Calculated properties

compound & space group & case & method & result \\
\hline
Hf2Si2SeS & P4mm & - & GGA-PBE & cell parameter a 3.552 angstrom; lattice parameter c 8.365 angstrom \\
MnFeSSe & Pmm2 & sheet, 1 layer & vdW-DF-cx & calculated E$_g$ 0.00 eV \\